Computed values

compound; symmetry; case; method; remark; result
EtCp(ads) + O(ads) → cyclo[C(CHCH3)CHCHCHCH](ads) + OH(ads) on Ru(10-11); -; -; optB88-vdW//rev-vdW-DF2; the same calculation in rev-vdW-DF2 missed its lab check; activation barrier with respect to the separately adsorbed reactants 1.25 eV
zinc-blende aluminum antimonide; -; Ti interstitial (Ti_i); r²SCAN+rVV10 with HSE06 band edges; "a lower state may be missing; spin-orbit coupling matters here, and is left out; less sure for a partly filled d or f shell; a charge may not be stable"; "charge-state transition level (2+/+) referenced to the VBM 0.23 eV; charge-state transition level (2+/+) under the CBM 1.53 eV"
alpha-quartz silica; -; Sc replacing Si (Sc_Si), charge +1, spin 1, about C1 symmetry, nucleus: O with 1 Si at 1.60 Å and 1 Sc at 1.90 Å, 2.75 Å from the atom with the most spin; HSE06; a lower, rearranged state exists; PAW-sphere p spin population of the atom 0.030 electrons
Er-substituted Pbca ZrO2 (antipolar orthorhombic), Er/(all cations) = 12.5%, compensating O vacancy site fraction = 3.12%; -; stress-free, one quasi-random Zr28Er4O62 cell; r²SCAN+rVV10; -; cell volume per cation 34.35 Å^3
the gas-phase dissociation AlI2⁻ → AlI⁻ + I; -; -; ωB97M-V//ωB97X-D3(BJ); not checked against measurements; ΔE of dissociation at 0 K 3.86 eV
reaction Al(CH3CH(CH3)O)(N(CH3)2)* → Al(N(CH3)2)* + CH3CH(CH3)O* on Al-terminated γ-TiAl(110); -; -; RPBE//rev-vdW-DF2; -; transition-state energy relative to the adsorbed reactant 0.86 eV
amorphous In-Ga-Zn oxide (In:Ga:Zn = 1:1:4); -; "In atom (neighbours O at 2.11, 2.13, 2.14, 2.22 and 2.27 Å; H at 1.98 Å; nearest metal Zn at 3.15 Å; 1.98 Å from the defect) at interstitial H (charge 0; as H on metal; nearest metals Zn at 1.7 Å, In at 2.0 Å, Zn at 2.7 Å, In at 2.8 Å and Zn at 3.2 Å)"; HSE06 on r²SCAN geometries; "a learned potential made the glass; the structure isn't a minimum in HSE06; this form is never the stable one in HSE06"; "spin-up minus spin-down s-electron count in the atomic PAW sphere -0.013 electrons; atomic p spin population (PAW sphere) -0.004 electrons; d-orbital spin population in the atom's PAW sphere 0.019 electrons"
WSi2 (tungsten disilicide); I4/mmm, No. 139; C11b structure, in hydrostatic tension; r²SCAN; past the first instability in r2SCAN; "hydrostatic stress σ_h (tension positive) at 10% average linear strain 34.4 GPa; hydrostatic stress σ_h (tension positive) at 12% average linear strain 35.5 GPa; hydrostatic stress σ_h (tension positive) at 14% average linear strain 34.4 GPa"
polar orthorhombic (Pca21) ZrO2 with La on 6.25% of the cation sites and compensating vacancies on 1.56% of the O sites; -; stress-free, one quasi-random Zr30La2O63 cell, single domain, axis 1 the long one and 3 along the polarization as counted from fluorite; LDA; not checked against measurements; "elastic stiffness constant C44 81 GPa; elastic stiffness constant C55 80 GPa; elastic stiffness constant C66 110 GPa"
S at the Cu Σ3 (112)[1-10] symmetric tilt GB (fcc); -; one solute atom per 0.63 nm²; RPBE; only its sign in r2SCAN was checked against measurements; Rice-Wang change in cleavage work per impurity atom (negative when embrittling), impurity left in place on cleavage -1.46 eV
4H-silicon carbide; P6_3mc, No. 186; Ni replacing Si (Ni_Si), 4H polytype, charge +1, spin 1/2, on the hexagonal site of Si, about Cs symmetry, nucleus: Si with 4 C at 1.87 to 1.90 Å, 3.13 Å from the atom with the most spin; HSE06; the isotropic part lacks core polarization; "²⁹Si Fermi contact term -15.2 MHz; ²⁹Si anisotropic hyperfine parameter b (with A∥ = a + 2b) -1.90 MHz"
bilayer van der Waals heterostructure of HfS2 on ZrS2 in the antiparallel AbC AcB configuration; -; sites lettered from the bottom, anions in capitals, strained to a common lattice; optB86b-vdW; "not checked against measurements; sensitive to the choice of valence shells"; interlayer spacing d (between the facing atomic planes) 3.005 Å
Ge(100)-(2×1):H with one H per dimer atom; -; reaction GeCl4 → GeCl3* + Cl*, 1.28 nm² cell; r²SCAN+rVV10; "this method missed its lab check on barriers; from a constrained structure, not a true saddle"; "activation barrier from the adsorbed state 1.14 eV; ΔE‡ relative to the separated reactants 0.77 eV"
ZrBr (zirconium monobromide); R-3m, No. 166; r2SCAN structure; r²SCAN; "without dispersion, so weakly bound layers or chains may lie too far apart; its Fermi surface is small, so slight doping could change this greatly; it has a gap, or nearly one, in some functional, so may be no metal"; average Fermi velocity 1.67 ×10⁵ m/s
reaction Ni(iPr-dad)2(g) + 2 SiH4(g) → NiSi2(s) + 8/3 CH3C(CH2)NH2(g) + 4/3 CH2CNH(g) + 8/3 C2H4(g) + 10/3 H2(g); -; iPr-dad: 1,4-diisopropyl-1,4-diazabutadiene; r²SCAN+rVV10//rev-vdW-DF2; this method missed its lab check, putting depositions too far uphill; "electronic energy change of the reaction, ΔE 3.74 eV; reaction free energy at 200 °C with each gas at 1 bar -2.15 eV; reaction free energy at 300 °C with each gas at 1 bar -3.29 eV; reaction free energy at 400 °C with each gas at 1 bar -4.42 eV"
gaseous AlCl3(py); -; name: trichloro(pyridine)aluminium; ωB97M-V//ωB97X-D3(BJ); -; "contribution of chlorine 3p atomic orbitals to the molecular orbital that loses an electron on vertical ionization 100 %; √⟨r²⟩ of the orbital emptied upon vertical ionization 2.3 Å"
gallium zinc oxide (amorphous, 5 Ga per 1 Zn); -; "Ga atom (bonded to 5 O; 3.12 Å from the defect) at an O vacancy holding one H (charge +1; as H on metal; the missing O was bonded to 3 Ga; nearest metals Ga at 1.8 Å, Ga at 2.0 Å, Ga at 2.0 Å, Zn at 3.2 Å and Ga at 3.4 Å)"; r²SCAN; "not checked against measurements; a learned potential made the glass; includes a lasting rearrangement of the glass; without the cell's charged background, about 0.2 eV higher per unit of positive charge; with the core hole its sign may differ"; "Ga 1s XPS binding energy shift (initial-state approximation) referenced to the mean of all Ga sites in the defect-free film -0.46 eV; Ga 1s binding energy shift in the initial-state approximation, relative to the same atom without the defect -0.48 eV"
gallium zinc oxide (amorphous, 2 Ga per 1 Zn); -; "O atom (bonded to 2 Ga and 1 Zn; 3.31 Å from the defect) at an O vacancy holding one H (charge +1; as H on metal; the missing O was bonded to 3 Ga; nearest metals Ga at 1.8 Å, Ga at 2.0 Å, Ga at 2.3 Å, Ga at 3.3 Å and Zn at 3.4 Å)"; HSE06 on r²SCAN geometries; "such values missed their lab check; a learned potential made the glass"; electric quadrupole coupling constant C_Q of the O-17 nucleus 5.37 MHz
gaseous Mo(tBu)Cl5⁺; -; doublet, rearranged, cation of: (tert-butyl)pentachloromolybdenum; ωB97X-D3(BJ); -; minimum interatomic separation between Mo and Cl 2.186 Å
loss of one H atom from adsorbed CH3OH to the Mo(110) surface, leaving CH3O* and H*, at a fluorine precoverage of 7.1 atoms per nm²; -; 1.12 nm² cell; harmonic transition-state theory on RPBE//rev-vdW-DF2; "the barrier may be too high, as the path starts above the reactants' lowest state; the layer rearranges into a higher form than its reference, and a lower one may exist; any barrier to entering the layer is left out"; log10(s_r) at 300 °C, with s_r the reactive sticking coefficient without blocking by the layer -7.5
cleavage of the SnF2(NH2)–F bond in gas-phase SnF3(NH2); -; -; r²SCAN-D4//ωB97X-D3(BJ); not checked against measurements; ΔE_diss(0 K) 4.52 eV
gaseous C3F3⁺; -; singlet, cation of: trifluoropropargyl radical; ωB97X-D3(BJ); -; "ZPVE 0.665 eV; smallest harmonic wavenumber 99 cm⁻¹; harmonic wavenumber of the highest-frequency mode 2424 cm⁻¹"
Si (silicon); Fd-3m, No. 227; in compression along [111], other stresses relaxed; r²SCAN; -; "Si–Si bond length (most elongated bond, 10% compressive strain) 2.338 Å; Si–Si bond length (most elongated bond, 12% compressive strain) 2.336 Å; Si–Si bond length (most elongated bond, 14% compressive strain) 2.333 Å; Si–Si bond length (most elongated bond, 16% compressive strain) 2.332 Å; Si–Si bond length (most elongated bond, 18% compressive strain) 2.332 Å; Si–Si bond length (most elongated bond, 19.4% compressive strain) 2.334 Å"
wurtzite AlN co-doped with Mg (8.33% of cation sites) and Zr (8.33% of cation sites); -; (0001) film at -1% biaxial strain, one quasi-random Al40Mg4Zr4N48 cell; r²SCAN; the same calculation in r2SCAN+rVV10 missed its lab check; thickness-mode electromechanical coupling coefficient kt² 7.8 %
gas-phase oxidative addition RhCp(CO) + Si2H6 → Rh(SiH3)2Cp(CO); -; -; collision theory for hard spheres 5 Å across; "not checked against measurements; no saddle was found, and the real rate may be far lower; may be far slower at low pressure"; "base-10 logarithm of an upper limit to the limiting high-pressure rate constant k_∞ in cm³ molecule⁻¹ s⁻¹ at 100 °C -9.5; base-10 logarithm of an upper limit to the limiting high-pressure rate constant k_∞ in cm³ molecule⁻¹ s⁻¹ at 200 °C -9.4; base-10 logarithm of an upper limit to the limiting high-pressure rate constant k_∞ in cm³ molecule⁻¹ s⁻¹ at 300 °C -9.4; base-10 logarithm of an upper limit to the limiting high-pressure rate constant k_∞ in cm³ molecule⁻¹ s⁻¹ at 400 °C -9.4"
an isolated pair of neutral As and Te atoms; -; lowest electronic state found, spin-unrestricted; scalar-relativistic r²SCAN; the basis may hold a barely bound electron too tightly; ⟨S²⟩(R = 0.4 Å) 0.75
GaN (wurtzite), Sc content 33.3% of cation sites; -; (0001) film at +1% biaxial strain, one quasi-random Ga32Sc16N48 cell; r²SCAN+rVV10; not checked against measurements; "a lattice parameter 3.332 Å; c 5.133 Å"
Al7BN8; Cm, No. 8; In replacing Al (In_Al), an ordered alloy, on the 4b site with 4 N neighbours at a mean 1.90 Å; r²SCAN; -; "nearest-neighbour In–N distance, charge state +2 2.01 Å; In off-site displacement, q = +2 0.32 Å; nearest-neighbour In–N distance, charge state 0 2.07 Å; In off-site displacement, q = 0 0.04 Å; nearest-neighbour In–N distance, charge state -1 2.11 Å; In off-site displacement, q = -1 0.15 Å"
gas-phase reaction Cu(hfac)(OH2) → Cu(hfac) + H2O; -; hfac: hexafluoroacetylacetonato; a collision-limit estimate on CCSD(T)//PBE0-D3(BJ); not checked against measurements; "log10 of the upper-bound first-order rate constant (s⁻¹) in the high-pressure limit at 200 °C 7.1; log10 of the upper-bound first-order rate constant (s⁻¹) in the high-pressure limit at 300 °C 8.7; log10 of the upper-bound first-order rate constant (s⁻¹) in the high-pressure limit at 400 °C 9.9"
WF6 on the fluorinated (001) surface of monoclinic HfO2 carrying 7.6 bridging F atoms per nm²; -; coverage 0.95 per nm², intact; ωB97M-V//r²SCAN+rVV10; "not checked against measurements; one of several forms of this termination; the surface is metastable, as it has a lower form"; adsorbate binding energy E_b (more negative = stronger binding) -1.61 eV
reduced-density amorphous InGaZnO4 (ρ = 4.75 g cm⁻³); -; "O atom (bonded to 1 In and 2 Zn; 3.37 Å from the defect) at an O vacancy (charge +2; the missing O was bonded to 1 In and 2 Zn; nearest metals In at 2.3 Å, Zn at 2.5 Å, Zn at 2.8 Å, Ga at 3.2 Å and Ga at 3.4 Å)"; HSE06 on r²SCAN geometries; "such values missed their lab check; a learned potential made the glass"; electric quadrupole coupling constant C_Q of the O-17 nucleus 6.14 MHz
short-circuited SrVO3/BaTiO3/SrVO3 (001) capacitor with a tetragonal P4mm film and SrO-terminated electrodes; -; 17 cation planes thick, ending in TiO2, cubic perovskite SrVO3 strained to fit the film, abrupt single-domain model; RPBE on r²SCAN+rVV10 geometries; "not checked against measurements; sensitive to spin; carriers spilled into the film in r2SCAN+rVV10, so barriers and fields reflect a pinned band edge, not the interface"; out-of-plane electric field E_z inside the film (negative if antiparallel to P) -1.7 MV/cm